Calculated properties

Calculations on Ta4Cu (I4/m, no. 87) with GGA-PBEsol yield a density of states within about 0.2 eV of the Fermi energy of 1.014 states/eV per atom, a Hill-averaged shear modulus G_H of 46.25 GPa, an aggregate Young's modulus Y (VRH) of 128.7 GPa, a second-order elastic constant C11 of 258.5 GPa, a second-order elastic constant C12 of 162.4 GPa and a second-order elastic constant C13 of 171.1 GPa.
With AM05, we obtain for Ti6InBi (Pm-3, no. 200) a density of states within about 0.2 eV of the Fermi energy of 1.654 states/eV per atom.